Calculated properties

clean W(110), reaction Hf(OiPr)4 → Hf(OiPr)3* + OiPr* (Hf(OiPr)4 = tetraisopropoxohafnium) at a full inhibitor layer of aniline (bound by aniline → C6H6N* + ½ H2; 2.0 per nm²), less one molecule per cell,, cell footprint 1.48 nm² by r2SCAN+rVV10 (remark: not checked against measurements; an unconfirmed saddle) → saddle-point energy relative to the isolated reactants -2.57 eV, surface reaction barrier starting from the adsorbed state 0.84 eV, TS energy on the inhibited surface relative to that on the uninhibited surface, each at its best site 0.91 eV
amorphous Si3N4 with 4.3 NH2 and 4.3 NH per 100 Å² of surface, reaction N-H* + SiH2I2 → N-SiH2I* + HI, cell footprint 1.16 nm² by rev-vdW-DF2//r2SCAN+rVV10 (remark: r2SCAN+rVV10 missed its lab check on barriers; its edge-sharing tetrahedra may be unusually reactive; one patch of a glass that a learned potential made; the slab has a lower form) → saddle-point energy relative to the isolated reactants -0.53 eV